DFT results

When SnFeSbO6 (P-31c, no. 163) is calculated with r2SCAN+U, the electron density-of-states effective mass is 16 m_0, the conduction-band effective DOS at room temperature is 1.6e+21 cm⁻³, the spacing of the two lowest conduction bands in the spin channel of the CBM is 0.02 eV, the hole effective mass is 2.9 m_0, the hole DOS mass mdh is 6.4 m_0 and the valence band effective density of states Nv at room temperature is 4e+20 cm⁻³.
When manganese thiochromite (C2/m, no. 12) is calculated with r²SCAN, the electron density-of-states effective mass is 8.4 m_0, the conduction-band effective DOS at room temperature is 6.1e+20 cm⁻³, the spacing of the two lowest conduction bands in the spin channel of the CBM is 0.09 eV, the hole effective mass is 1.0 m_0, the hole DOS mass mdh is 1.0 m_0 and the valence band effective density of states Nv at room temperature is 2.7e+19 cm⁻³.
When C14H16MgN2O12 (P-1, no. 2) is calculated with r2SCAN+rVV10, the electron density-of-states effective mass is 13 m_0, the conduction-band effective DOS at room temperature is 1.2e+21 cm⁻³, the energy of the next conduction band above the lowest one is 0.00 eV, the hole effective mass is 8.6 m_0, the hole DOS mass mdh is 7.5 m_0 and the valence band effective density of states Nv at room temperature is 5.1e+20 cm⁻³.
We ran r2SCAN+rVV10 on Rb2HfBr2Cl4 (I4/mmm) and found that its electron density-of-states effective mass is 5.4 m_0, its conduction-band effective DOS at room temperature is 3.1e+20 cm⁻³, its energy of the next conduction band above the lowest one is 0.00 eV, its hole effective mass is 1.6 m_0, its hole DOS mass mdh is 4.0 m_0 and its valence band effective density of states Nv at room temperature is 2e+20 cm⁻³.
We ran r2SCAN+rVV10 on SnMgLi2Br6 (R3, no. 146) and found that its electron density-of-states effective mass is 1.1 m_0, its conduction-band effective DOS at room temperature is 3e+19 cm⁻³, its energy of the next conduction band above the lowest one is 0.45 eV, its hole effective mass is 3.6 m_0, its hole DOS mass mdh is 13 m_0 and its valence band effective density of states Nv at room temperature is 1.2e+21 cm⁻³.
When SmCsS2 (R-3m, no. 166) is calculated with r2SCAN+rVV10, the electron density-of-states effective mass is 1.2 m_0, the conduction-band effective DOS at room temperature is 3.3e+19 cm⁻³, the energy of the next conduction band above the lowest one is 2.22 eV, the hole effective mass is 0.98 m_0, the hole DOS mass mdh is 1.9 m_0 and the valence band effective density of states Nv at room temperature is 6.7e+19 cm⁻³.
We ran r²SCAN on VBiSr2O6 (Cmc21, no. 36) and found that its electron density-of-states effective mass is 21 m_0, its conduction-band effective DOS at room temperature is 2.5e+21 cm⁻³, its energy of the next conduction band above the lowest one is 0.00 eV, its hole effective mass is 4.7 m_0, its hole DOS mass mdh is 7.6 m_0 and its valence band effective density of states Nv at room temperature is 5.3e+20 cm⁻³.
When Tl2HgZnCl6 (C2/m) is calculated with r2SCAN+rVV10, the electron density-of-states effective mass is 0.74 m_0, the conduction-band effective DOS at room temperature is 1.6e+19 cm⁻³, the energy of the next conduction band above the lowest one is 3.64 eV, the hole effective mass is 1.3 m_0, the hole DOS mass mdh is 3.1 m_0 and the valence band effective density of states Nv at room temperature is 1.3e+20 cm⁻³.
We ran r2SCAN+rVV10 on HgInSeI (P3m1) and found that its electron density-of-states effective mass is 0.14 m_0, its conduction-band effective DOS at room temperature is 1.3e+18 cm⁻³, its energy of the next conduction band above the lowest one is 2.52 eV, its hole effective mass is 0.44 m_0, its hole DOS mass mdh is 1.3 m_0 and its valence band effective density of states Nv at room temperature is 3.8e+19 cm⁻³.
We ran r2SCAN+rVV10 on AlMgRbSb2 (C2/m, no. 12) and found that its electron density-of-states effective mass is 0.79 m_0, its conduction-band effective DOS at room temperature is 1.8e+19 cm⁻³, its energy of the next conduction band above the lowest one is 0.14 eV, its hole effective mass is 0.64 m_0, its hole DOS mass mdh is 2.7 m_0 and its valence band effective density of states Nv at room temperature is 1.1e+20 cm⁻³.
When Na3Rh3SnO8 (R-3m) is calculated with r²SCAN, the electron density-of-states effective mass is 2.0 m_0, the conduction-band effective DOS at room temperature is 6.9e+19 cm⁻³, the energy of the next conduction band above the lowest one is 0.30 eV, the hole effective mass is 3.1 m_0, the hole DOS mass mdh is 6.4 m_0 and the valence band effective density of states Nv at room temperature is 4.1e+20 cm⁻³.
We ran r2SCAN+rVV10 on In5AtBr4 (C2/m, no. 12) and found that its electron density-of-states effective mass is 1.1 m_0, its conduction-band effective DOS at room temperature is 2.9e+19 cm⁻³, its energy of the next conduction band above the lowest one is 0.64 eV, its hole effective mass is 0.31 m_0, its hole DOS mass mdh is 0.48 m_0 and its valence band effective density of states Nv at room temperature is 8.3e+18 cm⁻³.